[DFT-PBEsol] Ir7 Pb6 Y4 (space group Im-3m), cell parameters taken from Y4Ir7Ge6: density of states within about 0.4 eV of the Fermi level = 0.341 states/eV per atom, shear modulus (Hill average) = 131.8 GPa, Young's modulus (Hill average) = 347.3 GPa, elastic constant C11 = 487.7 GPa, elastic constant C12 = 232.8 GPa, elastic constant C44 = 134.7 GPa
[DFT-PBEsol] Al6 Mn5 (space group Immm): density of states within about 0.4 eV of the Fermi level = 0.736 states/eV per atom, spin polarisation near the Fermi level = -42.38 %, largest spin moment on one atom = 2.310 μB
[DFT-PBEsol] Ga2 Ni3 Sc1 (space group P6_3/mmc): density of states within about 0.4 eV of the Fermi level = 0.505 states/eV per atom, shear modulus (Hill average) = 69.77 GPa, Young's modulus (Hill average) = 181.2 GPa, elastic constant C11 = 269.3 GPa, elastic constant C12 = 122.9 GPa, elastic constant C13 = 92.54 GPa
[WC] Pd3Te8 (space group R-3), +2.4% uniaxial strain along [0001]: density of states within about 0.4 eV of the Fermi level = 0.535 states/eV per atom